intermetallic MnRuCo2Pb2 (space group P-3m1), +1.5% uniaxial strain along [1-100]; DFT (PBEsol); magnetic moment per atom 0.93 Bohr magnetons per atom
VTeSe, sheet, on the lattice of NbTeSe; DFT (PBEsol); magnetic moment per atom 0.27 Bohr magnetons per atom
hexagonal GdCu5, +2% uniaxial strain along [11-20]; DFT (PBEsol); magnetic moment per atom 1.20 Bohr magnetons per atom
cubic SrVO3, spins ferromagnetic; r2SCAN meta-GGA (remark: doubtful); magnetic moment per atom 0.20 Bohr magnetons per atom
intermetallic PrAu2Al2 (space group P4/nmm), -1.5% biaxial strain in the (110) plane; DFT (PBEsol); magnetic moment per atom 0.46 Bohr magnetons per atom
Co3O4 (space group Fd-3m), at 4.5 GPa; mBJ; magnetic moment per atom 1.11 Bohr magnetons per atom
vanadium tungsten oxide VWO5 (space group Pmn2_1); DFT-LDA; magnetic moment per atom 0.13 Bohr magnetons per atom
intermetallic Co5Pt2Cu (space group P3m1), +0.5% biaxial strain in the (0001) plane; DFT (PBE); magnetic moment per atom 1.12 Bohr magnetons per atom
barium iron titanium oxide BaFe2TiO6 (space group R3); DFT (PBEsol); magnetic moment per atom 0.00 Bohr magnetons per atom
Fe (space group I4/mmm), -1.6% uniaxial strain along [100]; r2SCAN meta-GGA; magnetic moment per atom 0.00 Bohr magnetons per atom [lab value: Fe (bct, I4/mmm): saturation moment per atom = 2.2 μB (40 K, 0.8 nm film on MgO(001), Au capped, polarised neutron reflection)]
Na2NiCl4 (space group I41/amd), spins alternating (001) planes; HSE06 hybrid DFT; magnetic moment per atom 0.00 Bohr magnetons per atom
BaMnP2O7 (space group P-1); r2SCAN meta-GGA; magnetic moment per atom 0.00 Bohr magnetons per atom
Eu4Al2Si3 (space group P63/mmc); PBE+U; magnetic moment per atom 3.31 Bohr magnetons per atom
IrCo (space group R-3m); r²SCAN+rVV10 (remark: not the ground state); magnetic moment per atom 1.32 Bohr magnetons per atom
magnesium manganese oxide MgMnO3 (space group Pm-3m); DFT (PBE); magnetic moment per atom 0.60 Bohr magnetons per atom
magnesium cobalt oxide MgCo4O8 (space group R3m); DFT (PBEsol); magnetic moment per atom 0.46 Bohr magnetons per atom
vanadium nickel aluminum oxide VNi2AlO6 (space group R3); PBE+U; magnetic moment per atom 0.40 Bohr magnetons per atom
MnTe (space group R-3m); PW91; magnetic moment per atom 0.00 Bohr magnetons per atom
cobalt chromium oxide CoCrO4 (space group Pnma), +4.5% shear strain between [001] and [100]; revTPSS; magnetic moment per atom 0.17 Bohr magnetons per atom
intermetallic Mn2FePd3 (space group Cmmm), +3.6% shear strain between [100] and [001]; DFT (PBEsol); magnetic moment per atom 1.94 Bohr magnetons per atom
BiRuO3 (space group Pm-3m); DFT (PBEsol); magnetic moment per atom 0.18 Bohr magnetons per atom
Mn3Fe3Sn2 (space group P-6m2), -3% biaxial strain in the (0001) plane; AM05; magnetic moment per atom 1.50 Bohr magnetons per atom
lanthanum cobalt aluminum oxide La2CoAlO6 (space group P4/mmm); DFT (PBEsol) (remark: doubtful); magnetic moment per atom 0.12 Bohr magnetons per atom
intermetallic NiCo5Pd2 (space group P3m1); DFT-LDA; magnetic moment per atom 1.11 Bohr magnetons per atom
ZnCr2O4 (space group Fd-3m), +2.4% biaxial strain in the (001) plane, other dimensions held; r2SCAN meta-GGA (remark: not the ground state); magnetic moment per atom 0.86 Bohr magnetons per atom
Co3Zn2O8 (space group P63mc), +1% biaxial strain in the (0001) plane; HSE03; magnetic moment per atom 0.23 Bohr magnetons per atom
CaPdCoSb2 (space group P-4m2); optB86b-vdW; magnetic moment per atom 0.00 Bohr magnetons per atom
ilmenite-type MnNiO3 (space group R-3), +4.5% uniaxial strain along [1-100], other dimensions held; r2SCAN meta-GGA (remark: not the ground state); magnetic moment per atom 1.00 Bohr magnetons per atom [lab value: unstrained MnNiO3 (R-3): saturation moment per atom = 0.088 μB (298 K, room temperature, not ground state)]
As2FeGaO6 (space group R3); PBE+U; magnetic moment per atom 0.50 Bohr magnetons per atom
praseodymium ruthenium iron silicide Pr2RuFeSi2 (space group P-4m2); DFT (PBEsol) (remark: doubtful); magnetic moment per atom 0.68 Bohr magnetons per atom
rubidium silver chromium fluoride Rb2AgCrF6 (space group Fm-3m); WC; magnetic moment per atom 0.30 Bohr magnetons per atom
Pb3CrO4F (space group I4/mcm); PBE+U; magnetic moment per atom 0.00 Bohr magnetons per atom